| compound | space group | theory | result | measured |
|---|---|---|---|---|
| hR24-tungsten triboride | - | r²SCAN | resistivity–mean free path product along the worst axis 32.2 ×10⁻¹⁶ Ω m² | - |
| SrRhPdSn2 | P4/nmm | r²SCAN | Vzz(Sr) 0.38 ×10²¹ V/m²; EFG asymmetry parameter η at the Sr site 0.00; abs(CQ) for Sr 2.79 MHz; highest Sr NQR frequency 0.465 MHz; Vzz(Pd) -3.57 ×10²¹ V/m²; EFG asymmetry parameter η at the Pd site 0.00 | - |
| MnAt2O6 | P21 | r2SCAN+U | electron DOS mass mde 4.2 mₑ; effective density of states at the conduction band edge at room temperature 2.2e+20 cm^-3; separation between the lowest conduction band and the next one of the same spin 0.01 eV; hole mass 2.4 mₑ; effective hole mass for density of states calculations 4.7 mₑ; effective density of states at the valence band edge at room temperature 2.6e+20 cm^-3 | - |
| TaMnB4 | P6/mmm | r²SCAN | dNN(B–B) 1.75 Å; dNN(Mn–B) 2.33 Å; dNN(Ta–B) 2.43 Å | - |
| La3ONSe2 | C2/m | r²SCAN | shear modulus 26.9 GPa; Young modulus 68.4 GPa; transverse contraction ratio 0.27; crystal density 5.91 g/cm³; bulk modulus 34.4 GPa; elastic anisotropy (universal index) 4.6 | - |
| wurtzite InN | P63mc | GW (G0W0 from HSE06) | theoretical energy band gap 0.90 eV | band gap = 0.7 eV (approximate) |
| NaBa2NpO6 | Fm-3m | HSE | theoretical energy band gap 3.15 eV | - |
| BaIr3Si2 | P6/mmm | r²SCAN | CIE L* 81; CIELAB a* (+ red, − green) -2; colour coordinate b* 6; CIELAB chroma 6 | - |